Calculated properties

Crystal	Symmetry	System	Theory	Remark	Surface energy [J/m2]
orthorhombic GeSiO4 (110)	#20	film 14.9 angstroms in thickness	PW91	doubtful: it includes the strain energy of another functional's geometry	1.07